Simulation summary

The band of the antisymmetric Si-O stretch of O bonded to two Si (one mode per cell) at the reacting site before the step O-SiH3* + H2O → O-SiH2(OH)* + H2 (earlier: SiH3(NiPr2) binds at O-H and loses NiPr2 as HNiPr2) on OH-terminated α-cristobalite SiO<sub>2</sub>(101) with 4.9 single Si-OH groups per nm² (supercell cross-section 1.6 nm²) was studied in r2SCAN+rVV10 (remark: not checked against measurements), where its infrared intensity (per cell, field normal to the surface) equals 230 km/mol.
Within rev-vdW-DF2, the band of the Mo-O stretch of O bonded to Mo and Si (mixed with the Si-O stretch of O bonded to Mo and Si; one mode per cell) at the reacting site before the step O-H* + O-MoO2Cl* → (O)2MoO2* + HCl (earlier: MoO2Cl2 binds at O-H and loses Cl as HCl) on Si(100)-(2×1):H,OH (one of each per dimer, OH at the same end of every dimer in a row) (supercell cross-section 1.2 nm²) (remark: not checked against measurements) is found to have an infrared intensity (per cell, field normal to the surface) of 120 km/mol.
The band of the skeletal bend at Al bonded to two Cl and two O (mixed with the In-O stretch of OH bonded to Al and In; one mode per cell) at the reacting site before the step O-H* + O-AlCl2* → (O)2AlCl* + HCl (earlier: AlCl3 monomer binds at O-H and loses Cl as HCl) on InGaZnO<sub>4</sub> (amorphous, surface OH: 6.9 nm⁻²) (supercell cross-section 1.2 nm²) was studied in DFT (PBEsol) (remark: not checked against measurements; one small patch, and a learned potential made the glass; other bonds also changed, which the equation doesn't show; less sure, as it couples to atoms that were held; rough, from few k-points), where its infrared intensity (per cell, summed over both in-plane directions) equals 93 km/mol.
The band of the Si-N stretch of NH2 bonded to Si (2 modes per cell) at the reacting site after the step N-H* + SiPh(OMe)3 → N-SiPh(OMe)2* + MeOH on β-Si<sub>3</sub>N<sub>4</sub>(0001) (NH<sub>2</sub>: 6.0 nm⁻², NH: 6.0 nm⁻²) (supercell cross-section 1.5 nm²) was studied in DFT (PBEsol) (remark: not checked against measurements; the product may have lower forms), where its infrared intensity (per cell, field normal to the surface) equals 21 km/mol.
Within DFT (PBEsol), the band of the bend of OH bonded to two Hf (the highest in wavenumber of 3 such; 2 modes per cell) at the reacting site before the step O-H* + HfCp2Cl2 → O-Hf(C5H5)2Cl* + HCl on hydroxylated monoclinic HfO<sub>2</sub>(-111) slab carrying 2.3 bridging and 2.3 terminal OH groups per square nanometer (supercell cross-section 1.3 nm²) (remark: not checked against measurements; other bonds also changed, which the equation doesn't show) is found to have an infrared intensity (per cell, field normal to the surface) of 8.1 km/mol.